First-principles data

gaseous Ga(NMe2) (name: (dimethylamido)gallium) was studied in ωB97X-D3(BJ), where its Ga-N distance equals 1.869 Å.